Computed values

| compound | space group | theory | result |
|---|---|---|---|
| CaHf2TiN4 | Imma | DFT-HSE06 | size of the largest magnetic moment inside any titanium atomic sphere 0.61 Bohr magnetons |
| thallium manganese zirconium telluride (Tl2MnZr2Te6) | No. 12 | r2SCAN+rVV10 | E(VB) − E(VB−1) in the spin channel of the valence-band maximum 0.08 eV |
| BaMn2CmO6 | No. 123 | r2SCAN+U | E_form -2.68 eV atom⁻¹ |
| C24H34O6 | C2 | r2SCAN+rVV10 | electron effective mass along the b axis 2.2 m_e; electron m* at 12° relative to the a–b plane normal 17 m_e |
| thorium tin carbide (Th3SnC) | No. 63 | DFT-r2SCAN | mean Bader charge on thorium atoms 1.25 e; mean Bader charge on tin atoms -1.63 e; mean Bader charge on carbon atoms -2.10 e |
| Sr2AlRhO6 | Fm-3m | DFT-r2SCAN | Pugh's ratio B/G 1.72; speed of longitudinal sound waves 7.42 km s⁻¹; transverse acoustic velocity 4.24 km s⁻¹; average elastic wave velocity vm 4.72 km s⁻¹; Debye temp. 625 K; minimum lattice contribution to the thermal conductivity 1.8 W/m-K |
| intermetallic FrK2Au3Bi2 | No. 166 | r2SCAN shifted to the HSE06 gap + SOC | calculated absorption edge offset above Eg 0.12 eV; direct absorption onset at α = 10 μm⁻¹ 1.62 eV; linear absorption coefficient (direct transitions, 589 nm) 38 per μm; theoretical maximum power conversion efficiency of a 0.5 μm thick solar cell from direct absorption 27.3 % |
| BaLaPuO6 | P-31c | r2SCAN+U | minimum Pu–O interatomic distance 2.00 Å; minimum La–O interatomic distance 2.42 Å; minimum Ba–O interatomic distance 2.72 Å |